Simulation summary

ωB97M-V//r2SCAN+rVV10 predicts that tricarbonyl(1,3-cyclohexadiene)ruthenium adsorbed on dried amorphous SiO2, with strained, exposed Si and 1.4 free OH per nm² (not dissociated, surface concentration 0.69E14 cm-2) (remark: the same calculation in r2SCAN+rVV10 missed its lab check; one small patch, and a learned potential made the glass; the surface is metastable, as it has a lower form) has a binding energy to the surface (negative if bound) of -0.79 eV.